First-principles data

1. Ni7Be3Zn2 intermetallic (space group #123): r²SCAN bulk modulus B_0 192 GPa